DFT results

compound & symmetry & case & method & result \\
\hline
monoclinic InAsTe₃ & P2₁/m & orbitals: As In Te & r2SCAN+rVV10 & share of Te p at the top of a free layer's filled states 87 %; share of As s at the bottom of a free layer's empty states 0.00 %; share of As p at the bottom of a free layer's empty states 29 %; share of In s at the bottom of a free layer's empty states 21 %; share of In p at the bottom of a free layer's empty states 8 %; share of Te s at the bottom of a free layer's empty states 6 % \\
WC-type HfS & P-6m2 & - & r2SCAN & magnetic moment 0.00 μB per atom \\